Computed values

We ran DFT-r2SCAN on Tl2ZrF6 [P-3m1, no. 164] and found that its density is 6.54 g/cm³, its energy above competing phases is 18 meV/atom and its cohesive energy is 4.81 eV/atom.